Calculated properties

At the r²SCAN+rVV10 level, trigonal BaBi2O6 (P-31m) shows a Wulff shape elongation of 1, a flatness of the Wulff construction of 1.23, a weighted surface energy of the Wulff shape of 0.86 J/m², an E_f of a 5 nm nanoparticle of -1.430 eV atom⁻¹ and a sphericity Ψ of the equilibrium particle shape of 0.94.

According to DFT-r2SCAN, hexagonal SmCuGe (P6_3/mmc) has a Wulff shape elongation of 1, a flatness of the Wulff construction of 1.155, a weighted surface energy of the Wulff shape of 1.29 J/m², an E_f of a 5 nm nanoparticle of -0.554 eV atom⁻¹ and a sphericity Ψ of the equilibrium particle shape of 0.93.

At the DFT-r2SCAN level, tetragonal Cu8Ge (I4/mmm) shows a Wulff shape elongation of 1.04, a flatness of the Wulff construction of 1, an area fraction of the dominant facet family in the Wulff shape of 54 %, a weighted surface energy of the Wulff shape of 1.44 J/m², an E_f of a 5 nm nanoparticle of 0.145 eV atom⁻¹ and a sphericity Ψ of the equilibrium particle shape of 0.95.

At the r²SCAN+rVV10 level, AlB2-type hafnium diboride (P6/mmm) shows a Wulff shape elongation of 1, a flatness of the Wulff construction of 1.02, a weighted surface energy of the Wulff shape of 3.52 J/m², an E_f of a 5 nm nanoparticle of -0.821 eV atom⁻¹ and a sphericity Ψ of the equilibrium particle shape of 0.94.

At the r²SCAN+rVV10 level, orthorhombic Th4As3Se (Pmmm) shows a Wulff shape elongation of 1.01, a flatness of the Wulff construction of 1.01, a weighted surface energy of the Wulff shape of 1.042 J/m², an E_f of a 5 nm nanoparticle of -1.394 eV atom⁻¹ and a sphericity Ψ of the equilibrium particle shape of 0.81.

At the DFT-r2SCAN level, orthorhombic Sc2ZrN (Immm) shows a Wulff shape elongation of 1.06, a flatness of the Wulff construction of 1.14, an area fraction of the dominant facet family in the Wulff shape of 32 %, a weighted surface energy of the Wulff shape of 1.51 J/m², an E_f of a 5 nm nanoparticle of -0.773 eV atom⁻¹ and a sphericity Ψ of the equilibrium particle shape of 0.91.

At the r²SCAN+rVV10 level, rhombohedral LiBiSn3Te5 (R3m) shows a Wulff shape elongation of 1 and a sphericity Ψ of the equilibrium particle shape of 0.94.

At the DFT-r2SCAN level, YHf4N6 (Cmcm) shows a Wulff shape elongation of 1.11, a flatness of the Wulff construction of 1.039, an area fraction of the dominant facet family in the Wulff shape of 40 %, a weighted surface energy of the Wulff shape of 1.85 J/m² and an E_f of a 5 nm nanoparticle of -1.773 eV atom⁻¹.

At the DFT-r2SCAN level, tetragonal YZr2N3 (I4/mmm) shows a Wulff shape elongation of 1, a flatness of the Wulff construction of 1, a weighted surface energy of the Wulff shape of 1.34 J/m², an E_f of a 5 nm nanoparticle of -1.761 eV atom⁻¹ and a sphericity Ψ of the equilibrium particle shape of 0.81.

At the r²SCAN+rVV10 level, orthorhombic TiGeSi (Cmcm) shows a Wulff shape elongation of 1.09, a flatness of the Wulff construction of 1.12, an area fraction of the dominant facet family in the Wulff shape of 18 %, a weighted surface energy of the Wulff shape of 1.626 J/m², an E_f of a 5 nm nanoparticle of -0.317 eV atom⁻¹ and a sphericity Ψ of the equilibrium particle shape of 0.95.

At the r²SCAN+rVV10 level, hexagonal NdRh3B2 (P6/mmm) shows a Wulff shape elongation of 1, a flatness of the Wulff construction of 1.22, an area fraction of the dominant facet family in the Wulff shape of 32 %, a weighted surface energy of the Wulff shape of 2.10 J/m², an E_f of a 5 nm nanoparticle of -0.512 eV atom⁻¹ and a sphericity Ψ of the equilibrium particle shape of 0.96.

According to r²SCAN+rVV10, arsenopyrite-type RuSbTe has a Wulff shape elongation of 1.03, a flatness of the Wulff construction of 1.082, an area fraction of the dominant facet family in the Wulff shape of 24 %, a weighted surface energy of the Wulff shape of 1.30 J/m², an E_f of a 5 nm nanoparticle of -0.142 eV atom⁻¹ and a sphericity Ψ of the equilibrium particle shape of 0.93.

At the DFT-r2SCAN level, cubic LiBa4Sb3O12 (Im-3m) (remark: with most of the surface rearranged) shows a Wulff shape elongation of 1, a flatness of the Wulff construction of 1, a weighted surface energy of the Wulff shape of 1.11 J/m², an E_f of a 5 nm nanoparticle of -2.262 eV atom⁻¹ and a sphericity Ψ of the equilibrium particle shape of 0.961.

At the r²SCAN+rVV10 level, tetragonal Hf2TiO6 (P4_2/mnm) shows a Wulff shape elongation of 1.37, a flatness of the Wulff construction of 1, an area fraction of the dominant facet family in the Wulff shape of 53 %, a weighted surface energy of the Wulff shape of 1.38 J/m², an E_f of a 5 nm nanoparticle of -3.511 eV atom⁻¹ and a sphericity Ψ of the equilibrium particle shape of 0.902.

At the r²SCAN+rVV10 level, tetragonal ordered In0.5Al0.5Sb (P-4m2) shows a Wulff shape elongation of 1.01, a flatness of the Wulff construction of 1, an area fraction of the dominant facet family in the Wulff shape of 58 %, a weighted surface energy of the Wulff shape of 0.662 J/m², an E_f of a 5 nm nanoparticle of -0.045 eV atom⁻¹ and a sphericity Ψ of the equilibrium particle shape of 0.94.

According to DFT-r2SCAN, tetragonal Hf2NbSi2 (P4/mbm) has a Wulff shape elongation of 1, a flatness of the Wulff construction of 1.02, a weighted surface energy of the Wulff shape of 2.338 J/m², an E_f of a 5 nm nanoparticle of -0.548 eV atom⁻¹ and a sphericity Ψ of the equilibrium particle shape of 0.96.

According to DFT-r2SCAN, tetragonal Sc4CoZn3 (P4/mmm) has a Wulff shape elongation of 1, a flatness of the Wulff construction of 1.09, a weighted surface energy of the Wulff shape of 1.522 J/m², an E_f of a 5 nm nanoparticle of -0.174 eV atom⁻¹ and a sphericity Ψ of the equilibrium particle shape of 0.94.

At the r²SCAN+rVV10 level, orthorhombic SbAsS3 (Pnma) shows a Wulff shape elongation of 1.28, a flatness of the Wulff construction of 1.38, an area fraction of the dominant facet family in the Wulff shape of 36 %, a weighted surface energy of the Wulff shape of 0.26 J/m², an E_f of a 5 nm nanoparticle of -0.157 eV atom⁻¹ and a sphericity Ψ of the equilibrium particle shape of 0.879.

At the DFT-r2SCAN level, tetragonal PrPt3P (P4/nmm) shows a Wulff shape elongation of 1.15, a flatness of the Wulff construction of 1, an area fraction of the dominant facet family in the Wulff shape of 90 %, a weighted surface energy of the Wulff shape of 1.06 J/m², an E_f of a 5 nm nanoparticle of -0.925 eV atom⁻¹ and a sphericity Ψ of the equilibrium particle shape of 0.88.

At the DFT-r2SCAN level, orthorhombic WRuP (Pnma) shows a Wulff shape elongation of 1.07, a flatness of the Wulff construction of 1.02, an area fraction of the dominant facet family in the Wulff shape of 37 %, a weighted surface energy of the Wulff shape of 2.145 J/m², an E_f of a 5 nm nanoparticle of -0.136 eV atom⁻¹ and a sphericity Ψ of the equilibrium particle shape of 0.95.

According to r²SCAN+rVV10, CaMg2Bi2 (P-3m1) has a Wulff shape elongation of 1.09, a flatness of the Wulff construction of 1, an area fraction of the dominant facet family in the Wulff shape of 88 %, a weighted surface energy of the Wulff shape of 0.533 J/m², an E_f of a 5 nm nanoparticle of -0.560 eV atom⁻¹ and a sphericity Ψ of the equilibrium particle shape of 0.84.

At the DFT-r2SCAN level, orthorhombic ZrTa2C (Cmmm) shows a Wulff shape elongation of 1, a flatness of the Wulff construction of 1.1, an area fraction of the dominant facet family in the Wulff shape of 19 %, a weighted surface energy of the Wulff shape of 2.671 J/m², an E_f of a 5 nm nanoparticle of -0.135 eV atom⁻¹ and a sphericity Ψ of the equilibrium particle shape of 0.94.

At the r²SCAN+rVV10 level, rhombohedral Ge3As2Se6 (R-3m) shows a Wulff shape elongation of 1, a flatness of the Wulff construction of 1.85, an area fraction of the dominant facet family in the Wulff shape of 45 %, a weighted surface energy of the Wulff shape of 0.26 J/m², an E_f of a 5 nm nanoparticle of -0.083 eV atom⁻¹ and a sphericity Ψ of the equilibrium particle shape of 0.86.

At the r²SCAN+rVV10 level, In2SbTe (P4/mmm) shows a Wulff shape elongation of 1.02, a flatness of the Wulff construction of 1, a weighted surface energy of the Wulff shape of 0.45 J/m², an E_f of a 5 nm nanoparticle of -0.142 eV atom⁻¹, a sphericity Ψ of the equilibrium particle shape of 0.87 and a {001} Wulff area fraction of 24.6 %.

At the DFT-r2SCAN level, orthorhombic Ce2ZrN3 (Immm) shows a Wulff shape elongation of 1.01, a flatness of the Wulff construction of 1.01, a weighted surface energy of the Wulff shape of 1.09 J/m², an E_f of a 5 nm nanoparticle of -1.612 eV atom⁻¹ and a sphericity Ψ of the equilibrium particle shape of 0.83.

According to DFT-r2SCAN, orthorhombic HfZr3N (Pmn2_1) has a Wulff shape elongation of 1.05, a flatness of the Wulff construction of 1.06, an area fraction of the dominant facet family in the Wulff shape of 35 %, a weighted surface energy of the Wulff shape of 1.967 J/m², an E_f of a 5 nm nanoparticle of -0.529 eV atom⁻¹ and a sphericity Ψ of the equilibrium particle shape of 0.96.

According to DFT-r2SCAN, hexagonal Nb3S4 (P6_3/m) has a Wulff shape elongation of 1.19, a flatness of the Wulff construction of 1, an area fraction of the dominant facet family in the Wulff shape of 56 %, a weighted surface energy of the Wulff shape of 0.84 J/m², an E_f of a 5 nm nanoparticle of -1.172 eV atom⁻¹ and a sphericity Ψ of the equilibrium particle shape of 0.94.

According to r²SCAN+rVV10, monoclinic Ca2Mg2P3 (C2/m) has a Wulff shape elongation of 1.02, a flatness of the Wulff construction of 1.08, an area fraction of the dominant facet family in the Wulff shape of 33 %, a weighted surface energy of the Wulff shape of 0.88 J/m², an E_f of a 5 nm nanoparticle of -0.980 eV atom⁻¹ and a sphericity Ψ of the equilibrium particle shape of 0.90.

At the DFT-r2SCAN level, celestine (strontium sulfate) shows a Wulff shape elongation of 1.08, a flatness of the Wulff construction of 1.13, an area fraction of the dominant facet family in the Wulff shape of 52 %, a weighted surface energy of the Wulff shape of 0.45 J/m², an E_f of a 5 nm nanoparticle of -2.371 eV atom⁻¹ and a sphericity Ψ of the equilibrium particle shape of 0.87.

At the DFT-r2SCAN level, orthorhombic YNiHg (Cmcm) shows a Wulff shape elongation of 1.06, a flatness of the Wulff construction of 1.06, an area fraction of the dominant facet family in the Wulff shape of 42 %, a weighted surface energy of the Wulff shape of 1.06 J/m², an E_f of a 5 nm nanoparticle of -0.299 eV atom⁻¹ and a sphericity Ψ of the equilibrium particle shape of 0.92.

At the DFT-r2SCAN level, hexagonal ZrTaBe4 (P6/mmm) shows a Wulff shape elongation of 1, a flatness of the Wulff construction of 1.199, a weighted surface energy of the Wulff shape of 2.63 J/m², an E_f of a 5 nm nanoparticle of 0.031 eV atom⁻¹ and a sphericity Ψ of the equilibrium particle shape of 0.96.

At the DFT-r2SCAN level, orthorhombic CrWO4 (Cmmm) shows a Wulff shape elongation of 1.3, a flatness of the Wulff construction of 1.08, an area fraction of the dominant facet family in the Wulff shape of 42 %, a weighted surface energy of the Wulff shape of 1.15 J/m², an E_f of a 5 nm nanoparticle of -2.207 eV atom⁻¹ and a sphericity Ψ of the equilibrium particle shape of 0.91.